Computed values

Q: What does r2SCAN meta-GGA give for Mg$_6$SbAs$_3$ [R$\bar{3}$m] (remark: doubtful: the cell and its end members may not have kept one structure)?
A: The energy of mixing from Mg3As2 and Mg3Sb2 in the Pn-3m structure is 5.411 meV/atom.